Simulation summary

| formula | space group | system | method | remark | result |
|---|---|---|---|---|---|
| HfN (hafnium nitride) | P63mc | (11-20) facet, 3.5 Å film | PBE | - | density of electronic states g(E) within roughly 0.2 eV on either side of the Fermi level 0.493 states/eV per atom |
| Cd | Fm-3m | (001) surface, 6.8 Å film | revPBE+D3(BJ) | doubtful | density of electronic states g(E) within roughly 0.2 eV on either side of the Fermi level 0.455 states/eV per atom |
| Co2FeSi | Fm-3m | (110) surface, 6.0 Å film | PBE | - | density of electronic states g(E) within roughly 0.2 eV on either side of the Fermi level 0.751 states/eV per atom; spin polarization near the Fermi level -28.04 %; largest single-site spin moment (m_max) 2.907 Bohr magnetons |
| (0001) α-titanium surface | - | 15.8 Å film | PBE | - | density of electronic states g(E) within roughly 0.2 eV on either side of the Fermi level 1.308 states/eV per atom |
| (0 0 1) FeTi2S4 surface | C2/m | 15.0 Å film | PBEsol | doubtful | density of electronic states g(E) within roughly 0.2 eV on either side of the Fermi level 0.472 states/eV per atom |
| (1 1 0) Nb3W surface | Fm-3m | 4.6 Å film | PBE | - | density of electronic states g(E) within roughly 0.2 eV on either side of the Fermi level 1.407 states/eV per atom |
| NbSe2 (niobium diselenide) | P63/mmc | free-standing 2D crystal, 1 layer | r2SCAN+rVV10 | - | density of electronic states g(E) within roughly 0.2 eV on either side of the Fermi level 0.882 states/eV per atom |
| TiB (titanium monoboride) | Pnma | - | SCAN | - | density of electronic states g(E) within roughly 0.2 eV on either side of the Fermi level 0.453 states/eV per atom |